First-principles data

Q: What does r2SCAN meta-GGA give for the In-Si pair (In_Ga–Si_Ga) in ZB gallium monoarsenide?
A: The complex binding energy for (In_Ga–Si_Ga)⁺ formed from In_Ga⁰ + Si_Ga⁺ (> 0 is attractive) is 0.02 eV.

Q: What does r2SCAN meta-GGA give for lanthanum heptatantalate (LaTa₇O₁₉) (P6̄c2)?
A: The cohesive energy including spin-orbit coupling is 7.30 eV/atom.

Q: What does r²SCAN+rVV10 give for the InAl₂As₃ (010) surface (Cc) (InAlAs₂-terminated, with As beneath)?
A: The bulk CBM minus lowest unoccupied surface-state energy is 0.35 eV and the average surface stress (fxx + fyy)/2 (positive in tension) is 0.5 N/m.

Q: What does r²SCAN+rVV10 give for α-SnO (P4/nmm)?
A: The shortest Sn–O bond length is 2.22 angstrom.

Task: estimate the r²SCAN+rVV10 result for the GeSiS₃ (110) surface (P2₁/c) (Ge-terminated, with 2 S beneath, from the bulk band edges).
Answer: electron affinity 3.42 eV

Task: estimate the r2SCAN meta-GGA result for the Ti₂CoPd (102) surface (P4/mmm) (Ti₂CoPd-terminated, with Ti₂CoPd beneath).
Answer: average surface stress (fxx + fyy)/2 (positive in tension) 3.0 N/m

Q: What does r²SCAN+rVV10 give for a configurationally random alloy of Zn₀.₆₂₉Ge₀.₃₇₁Te (F4̄3m) (remark: The cell didn't keep the structure that is given, since its atoms moved up to 1.1 Å from their sites and it was strained by 12%, so its values are those of a distorted form)?
A: The atomic volume is 29.2 Å³ per atom.

Task: estimate the HSE06 hybrid DFT result for the C₁₂H₈FeN₁₀ (100) surface (C2/m) (H-terminated, with H, C, C, CH, N and C beneath, from the bulk band edges).
Answer: ionisation energy 4.15 eV

Task: estimate the r2SCAN meta-GGA result for Y6MnGe2S14 (P3).
Answer: net magnetic moment μ 0.00 μ_B/atom

Q: What does r2SCAN meta-GGA give for the La₂NiGa₁₀ (001) surface (I4/mmm) (terminated by half a plane of Ga, with Ga and La beneath)?
A: The average surface stress (fxx + fyy)/2 (positive in tension) is 1.6 N/m.

Task: estimate the r²SCAN with HSE06 band edges result for substitutional N on the O site (N_O) in Ba₂Y(CO₃)₂F₃ (Pbcn) (Wyckoff 8d, x = 0.2, y = 0.12, z = 0.86).
Answer: number of unpaired electrons (q = +1) 0.00, number of unpaired electrons (q = 0) 1 and number of unpaired electrons (q = -1) 0.00

Task: estimate the r2SCAN meta-GGA result for the S-Cu pair (S_O–Cuᵢ) in monoclinic hafnium(IV) oxide (P2₁/c) (remark: the host may rearrange around S_O–Cu_i(+8); S_O–Cu_i(+8) may not be converged; the host may rearrange around S_O(+6); S_O(+6) may not be converged; a level of S_O–Cu_i may be missing).
Answer: complex binding energy for (S_O–Cuᵢ)⁸⁺ formed from S_O⁶⁺ + Cuᵢ²⁺ (> 0 is attractive) -2.16 eV

Q: What does r2SCAN meta-GGA give for the (100) surface of Nb2VSe4 (C2/m) (ending in half a plane of V over Se)?
A: The average surface stress (fxx + fyy)/2 (positive in tension) is 0.0 N/m.

Q: What does r2SCAN meta-GGA give for a random alloy of SnO1.5S0.5 (P42/mnm) (remark: The cell didn't keep the structure that is given, since its atoms moved up to 1.2 Å from their sites, so its values are those of a distorted form)?
A: The atomic volume is 14.7 Å³ per atom.

Q: What does HSE06 hybrid DFT give for the CuPt₂S₄ (101̄) surface (P2/m) (S-terminated, with Pt₂S₂ beneath, from the bulk band edges)?
A: The electron affinity is 5.47 eV.

Task: estimate the r²SCAN+rVV10 result for Ba3Au2 (R-3m).
Answer: calculated E_gap with SO coupling 0.00 eV